Simulation summary

Compound  Space group  Case  Functional  Remark  Result  experimental value
CaMg3O4  Pm-3m, cubic  -  r²SCAN, of the electrons alone, at long wavelengths  -  birefringence 0.000; refractive index 1.804  -
BaAg2GeTe4  I222, orthorhombic  -  r²SCAN+rVV10  -  volume 32.0 Å³ per atom  -
AgAl2SbTe2  I-4m2, tetragonal  carriers: holes  a thermal average over PBEsol's bands (fitted to HSE06's, with spin-orbit coupling)  -  holes' conductivity mass on HSE06's bands 0.445 mₑ  -
RbNaNb2Se4  P-3m1, trigonal  -  HSE06 with spin-orbit coupling where it matters, at 300 K  -  density-of-states mass of the electrons in HSE06 3.80 mₑ  -
Ti2MoC2N  P63/mmc, hexagonal  -  r2SCAN meta-GGA  -  bulk modulus 307 GPa  -
In2SnTe3  P3m1, trigonal  -  r²SCAN+rVV10  -  volume 35.2 Å³ per atom  -
SnGe3O8  Immm, orthorhombic  -  r2SCAN meta-GGA  -  calculated least direct gap 2.01 eV  -
mercury sulfide  P3121, trigonal  -  HSE06 hybrid DFT  -  formation energy -0.25 eV per atom  formation enthalpy -58.2 kJ/mol (α (cinnabar), 298 K)
In2AsP  P3m1  -  r²SCAN+rVV10  -  formation energy -0.34 eV per atom  -
CsLi11B2P2(PO4)4(010) surface  Imm2, orthorhombic  -  r²SCAN+rVV10  -  surface energy 0.07 J/m²  -
Rh2HgZnIn4  P42/m  -  HSE06 hybrid DFT  -  volume 21.4 Å³ per atom  -
NpWO6  I4/m  -  HSE06, on the structure from r²SCAN+U, of the electrons alone, at long wavelengths  -  birefringence 0.015; refractive index 2.458  -
ZnNiO2  P4/mmm  temperature: 300, grain: 20, mass of: Zn, mass: 58.7  Boltzmann equation in r²SCAN+U, with Zn's mass set to 58.7  without scattering by spins  mean lattice thermal conductivity at 300 K by the Boltzmann equation in r2SCAN+U, with one element's mass changed 20.77 W/(m K); lattice thermal conductivity in its best direction at 300 K by the Boltzmann equation in r2SCAN+U, with one element's mass changed 21.38 W/(m K); lattice thermal conductivity in its worst direction at 300 K by the Boltzmann equation in r2SCAN+U, with one element's mass changed 19.54 W/(m K); ratio of the best direction's lattice thermal conductivity to the worst's at 300 K by the Boltzmann equation in r2SCAN+U, with one element's mass changed 1.09; mean lattice thermal conductivity with one isotope of each element at 300 K by the Boltzmann equation in r2SCAN+U, with one element's mass changed 21.17 W/(m K); lattice thermal conductivity along a at 300 K by the Boltzmann equation in r2SCAN+U, with one element's mass changed 21.38 W/(m K)  -
ZnSc5N6  R3m, rhombohedral  -  r2SCAN meta-GGA  the magnetic order is undecided  largest atomic moment 0.43 μB; magnetisation 0.06 T; size of the spin polarisation at Fermi level 73 %  -
B1 thorium monoselenide  -  -  r2SCAN meta-GGA  -  density 9.84 g/cm³; energy above competing phases 8 meV/atom; cohesive energy 5.94 eV/atom; states at Fermi level 0.72 per eV per atom  density 10.18 g/cm³ (NaCl type, X-ray density, X-ray diffraction)
Y4Rh3PtBiTe3  R3m  (10-11) surface  r²SCAN+rVV10  -  surface energy 1.26 J/m²  -
Ho8Bi3O8Te  C2/m, monoclinic  -  r2SCAN meta-GGA  4f levels left out  calculated band gap 0.00 eV  -
InGaP2  Pmc21, orthorhombic  -  r²SCAN+rVV10  -  formation energy -0.41 eV per atom  -
KPb2MgZnV3O12  I41/a, tetragonal  -  r²SCAN+U  -  formation energy -2.26 eV per atom  -
Sc3TeS  P21/m, monoclinic  -  the bands' velocities (r²SCAN, with PBEsol's spin-orbit correction)  -  plasma energy in r2SCAN, with any correction for spin-orbit coupling 2.27 eV  -
scandium niobate(10-1) surface  P21, monoclinic  -  r2SCAN meta-GGA  -  ionization energy 7.85 eV  -
indium tellurate  P42/mnm, tetragonal  -  HSE06 hybrid DFT  -  calculated least direct gap 2.45 eV; calculated band gap with spin-orbit coupling 2.46 eV  -
La2Mg  I4/mmm  (001) surface  r2SCAN meta-GGA  -  surface energy 0.82 J/m²  -
LiPd2P  Fm-3m, cubic  -  r2SCAN meta-GGA  -  density 8.01 g/cm³; energy above competing phases 160 meV/atom; cohesive energy 3.80 eV/atom; states at Fermi level 0.47 per eV per atom  -